DFT results

DFT (PBE) predicts that the (10-10) facet of rhombohedral TaNb2N3 (tantalum niobium nitride) (#155) (5.9 Å film) has a workfunction of 4.09 eV. DFT-LDA predicts that monoclinic molybdenum diphosphide (100) (#12) (7.4 Å film) has a workfunction of 4.79 eV. DFT (PBEsol) predicts that tetragonal ordered Ta0.5Nb0.5C (110) (#123) (8.9 Å film) has a workfunction of 3.60 eV. DFT (r2SCAN) gives the (001) surface of pyrite-type PtBi2 (Pa-3) (13.4 Å film) a workfunction of 3.94 eV.